Calculated properties

| compound | space group | theory | remark | E_form [eV per atom] |
|---|---|---|---|---|
| VZrS2Se2 | P-6m2 | GGA-PBEsol | doubtful: it includes the strain energy of another functional's geometry | -0.95 |
| Cu3Cr | Pm-3m | PET-OMat-S (machine-learned potential) | not the ground state | 0.24 |
| SnCaK2O4 | P2/m | SevenNet-l3i5 (machine-learned potential) | - | -1.95 |
| Pb3Sn2Si3 | Amm2 | AM05 | - | 0.34 |
| VZnBi | I4/mmm | vdW-DF-cx | doubtful: it includes the strain energy of another functional's geometry | 0.13 |
| AgY5Se8 | I-4 | PET-MAD-S 1.6 (machine-learned potential) | - | -1.94 |
| InCr2VB4 | Pmmm | SevenNet-l3i5 (machine-learned potential) | - | -0.44 |
| NbAg3SeTe3 | R3m | HSE | - | -0.42 |
| Cu2TeI6 | R-3 | r2SCAN+D3(BJ) | - | -0.37 |
| AlAg4 | R-3m | DFT-LDA | - | -0.05 |
| Pt2TaSe3Te3 | P3m1 | PET-OMat-S (machine-learned potential) | doubtful: it includes the strain energy of another functional's geometry | -0.40 |
| InGa4Sb5 | Cm | HSE | - | -0.24 |
| Co4TaCa2Si3 | P-4m2 | r²SCAN | - | -0.38 |
| Pd5Cu3 | C2/m | r²SCAN | - | -0.02 |
| LuSr2SbO6 | C2/m | r²SCAN | - | -3.00 |
| Fe5Sn | P4/mmm | PET-OMat-S (machine-learned potential) | - | 0.12 |
| GaNbHfC | P-6m2 | PET-OMat-S (machine-learned potential) | - | -0.68 |
| Al2CoFe5 | Pbam | LAK | doubtful: it includes the strain energy of another functional's geometry | -0.12 |
| AgMgPS2O2 | C2 | GGA-PBEsol | - | -1.31 |
| CaCuOS | P63mc | GGA-PBEsol | - | -1.53 |
| Na2RbAsF6 | Fm-3m | HSE | - | -2.29 |
| Cd3Hg2S3Se2 | Imm2 | vdW-DF2 | doubtful: it includes the strain energy of another functional's geometry | -0.59 |
| MnSnHfN | Cmcm | GGA-PBEsol | doubtful: it includes the strain energy of another functional's geometry | -0.13 |
| K2I3BrF2 | I4mm | r2SCAN+D3(BJ) | doubtful: it includes the strain energy of another functional's geometry | -1.60 |